[PET-OMat-S (machine-learned potential)] Mn7Pb (Fm-3m): heat of formation = 0.4 eV/atom
[DFT (r2SCAN)] Cd6Cu (R-3): mass density = 8.488 g/cm^3, mean nearest-neighbour distance = 2.849 Å, a-axis lattice constant = 7.617 Å, cell length c = 8.621 Å, average Cd-site bond length (12 nearest neighbors) = 3.121 Å